First-principles data

With HSE06 on r²SCAN geometries, we obtain for an In atom (bonded to 5 O at 2.11 to 2.26 Å) in InGaZnO<sub>4</sub> in the amorphous phase (pristine, quenched model 7) (remark: such values missed their lab check, which had only other elements; a learned potential made the glass) a quadrupole coupling constant C_Q of ¹¹⁵In of -99 MHz.
With r2SCAN, we obtain for an In atom (bonded to 5 O; 3.76 Å from the defect) at an O vacancy holding one H (charge +1; as H on metal; the missing O was bonded to 3 In; nearest metals In at 2.0 Å, In at 2.2 Å, In at 2.5 Å, In at 3.2 Å and In at 3.7 Å) in amorphous In2O3 (remark: such values missed their lab check, which had only other elements; a learned potential made the glass; the sign means little, as η is near 1) a quadrupole coupling constant C_Q of ¹¹⁵In of -196 MHz and a quadrupolar asymmetry parameter η<sub>Q</sub> of 0.91.
Calculations on an In atom (bonded to 5 O; 3.97 Å from the defect) at an O vacancy (charge +2; the missing O was bonded to 4 In; nearest metals In at 2.4 Å, In at 2.4 Å, In at 2.5 Å, In at 2.7 Å and Zn at 3.0 Å) in a-In-Zn-O (cation ratio In:Zn = 1:2) with HSE06 on r²SCAN geometries (remark: such values missed their lab check, which had only other elements; a learned potential made the glass; the structure isn't a minimum in HSE06) yield a quadrupole coupling constant C_Q of ¹¹⁵In of 259 MHz.
With r²SCAN with semicore states, we obtain for an In atom (bonded to 6 O at 2.11 to 2.30 Å) (the lower in coupling of 2 such) in a-InGaZnO (In:Ga:Zn = 10:1:1) (pristine, quenched model 3) (remark: such values missed their lab check, which had only other elements; a learned potential made the glass) a quadrupole coupling constant C_Q of ¹¹⁵In of 141 MHz.
Calculations on an In atom (bonded to 5 O; 3.37 Å from the defect) at interstitial H (charge -1; as H on metal; nearest metals In at 1.8 Å, In at 2.0 Å, In at 2.9 Å, In at 3.0 Å and Ga at 3.0 Å) in a-InGaZnO (In:Ga:Zn = 4:1:1) with LAK on r²SCAN geometries (remark: such values missed their lab check, which had only other elements; a learned potential made the glass; usually not the lowest form at this charge) yield a quadrupole coupling constant C_Q of ¹¹⁵In of -125 MHz.
With HSE06 on r²SCAN geometries, we obtain for an In atom (bonded to 5 O; 3.04 Å from the defect) at interstitial H (charge -1; as a hydroxyl; nearest metals In at 2.5 Å, In at 2.6 Å, In at 2.6 Å, In at 2.7 Å and In at 3.0 Å) in a-In-Zn-O (cation ratio In:Zn = 5:1) (remark: such values missed their lab check, which had only other elements; a learned potential made the glass; it may ionize in a larger cell; metals trap two of the electrons, and in HSE06 such forms are almost never as stable as charge +1; includes a lasting rearrangement of the glass) a quadrupole coupling constant C_Q of ¹¹⁵In of 296 MHz.
Calculations on an In atom (bonded to 4 O and 1 H; to 5 O without the defect; 1.90 Å from the defect) at an O vacancy holding one H (charge +1; as H on metal; the missing O was bonded to 1 In and 3 Zn; nearest metals Zn at 1.8 Å, In at 2.1 Å, Zn at 2.3 Å, Zn at 2.5 Å and Zn at 3.6 Å) in a-InGaZnO (In:Ga:Zn = 1:1:2) with HSE06 on r²SCAN geometries (remark: such values missed their lab check, which had only other elements; a learned potential made the glass) yield a quadrupole coupling constant C_Q of ¹¹⁵In of 182 MHz.
Calculations on an In atom (bonded to 5 O; 3.73 Å from the defect) at interstitial H (charge -1; as a hydroxyl; nearest metals Zn at 2.5 Å, Zn at 2.6 Å, Ga at 2.7 Å, In at 2.8 Å and Ga at 3.0 Å) in amorphous In-Ga-Zn oxide (In:Ga:Zn = 2:1:1) with r2SCAN (remark: such values missed their lab check, which had only other elements; a learned potential made the glass; the structure isn't a minimum in HSE06; metals trap two of the electrons, and in HSE06 such forms are almost never as stable as charge +1; includes a lasting rearrangement of the glass) yield a quadrupole coupling constant C_Q of ¹¹⁵In of -247 MHz and a quadrupolar asymmetry parameter η<sub>Q</sub> of 0.57.